Simulation summary

Calculations on the (11-20) face of BeCd2S4Zn in R3m, no. 160 (7.7 Å film) with vdW-DF2 yield a VBM depth below vacuum of 6.41 eV.